DFT results

Q: What does PBEsol give for Tl in the Cu matrix at +1.5 GPa and a temperature of 480 °C (remark: positive pressure is hydrostatic tension)?
A: The migration barrier for solute–vacancy exchange is 0.290 eV, the Ω_rel of the solute is 11.5 Å^3 and the attempt frequency is 2.31 THz.

Task: estimate the LDA result for solute Ag in host Rh (T = 770 °C).
Answer: migration barrier for solute–vacancy exchange 1.15 eV, attempt frequency 3.61 THz, Q (impurity diffusion) 3.92 eV and log10 of the impurity diffusion coefficient in cm² s⁻¹ -20.38

Q: What does PBEsol give for Sb in Cu at 392 °C and −1.5 GPa (remark: positive pressure is hydrostatic tension)?
A: The migration barrier for solute–vacancy exchange is 0.459 eV, the Ω_rel of the solute is 10.9 Å^3 and the attempt frequency is 3.22 THz.

Q: What does LDA give for Sc in Al at 550 °C?
A: The migration barrier for solute–vacancy exchange is 0.808 eV, the attempt frequency is 6.40 THz, the Q (impurity diffusion) is 1.64 eV and the log10 of the impurity diffusion coefficient in cm² s⁻¹ is -11.57.